First-principles data

InGaZnO4 in a low-density amorphous state at 5.24 g/cm³, O atom (bonded to 4 Zn at 1.88 to 2.06 Å), defect-free, quenched sample 5 / r2SCAN with semicore states (remark: such values missed their lab check; a learned potential made the glass) / C_Q(¹⁷O) 1.15 MHz